Calculated properties

Calculations on solid W(C12H18)(CO)3 (C12H18 has SMILES Cc1c(C)c(C)c(C)c(C)c1C) (molecular crystal, space group Pbca, 8 formula units per primitive cell, hypothetical packing copied from the Cr analogue) with r2SCAN+rVV10//rev-vdW-DF2 (remark: the same calculation in rev-vdW-DF2 missed its lab check on differences between like compounds) yield a static sublimation energy without vibrational contributions of 142.7 kJ mol⁻¹ and a latent heat of sublimation at 298 K, estimated by subtracting 2RT from the static energy of 137.7 kJ mol⁻¹.